Calculated properties

[r2SCAN] CuInSn [P4/nmm]: electron-phonon resistivity at 300 K = 10.1 uOhm cm
[r2SCAN] Ba2P [Fm-3m] (remark: doubtful: two programs disagree under PBEsol): electron-phonon resistivity at 300 K = 55.5 uOhm cm